Al-doped 4H-SiC (10^17.7 cm⁻³) grown at 1500 °C with an anion share of 1 was studied in VASP (PBEsol), where its common logarithm of the number of holes per cubic centimeter equals 17.24, its decimal logarithm of the solubility in atoms per cubic centimetre equals 20.00 and its dopant supersaturation equals -1.24 eV.